Calculated properties

We ran r²SCAN+rVV10 on demicheleite-(Cl) (BiSCl) in Pnma and found that its calculated E_gap is 2.08 eV. In experiments on it, the band gap is 1.89 eV (SbSI type).

We ran an independent-particle absorption spectrum (r²SCAN+rVV10, shifted to HSE06's gap) on SnS in Cmc21 and found that its birefringence at 589 nm is 0.486, its refractive index at 589 nm is 4.60 and its calculated optical absorption edge minus bandgap is 0.01 eV. As measured, SnS (orthorhombic) has a refractive index of 3.6 (single crystal, infrared, extrapolated to zero wavelength, excluding lattice and free-carrier parts, infrared reflection).

We ran r2SCAN on tetragonal Hf3P in I-4, No. 82 and found that its r.m.s. velocity on the Fermi surface is 1.85 10⁵ m/s.

We ran r²SCAN+rVV10 on orthorhombic CrTe2Cl in Cmcm, No. 63 and found that its formation energy per atom is -0.70 eV/atom.

We ran r²SCAN, from the optical spectrum on Lu4Pt3 in P4/mmm and found that its ħω_p (Drude) is 4.71 eV.

When tetragonal CaLaRu4B4 in P4/mmm, No. 123 is calculated with r²SCAN+rVV10, the volume is 15.6 A^3/atom.

When trigonal CsTlO in P3m1, No. 156 is calculated with DD-r²SCANH with spin-orbit coupling, the DD-r²SCANH direct–fundamental gap difference E_g,dir − E_g is 0.56 eV.

We ran r²SCAN, of the electrons alone, at long wavelengths on tetragonal Na3Li5Si2O8 in I4_1, No. 80 and found that its n is 1.569 and its n_max − n_min is 0.005.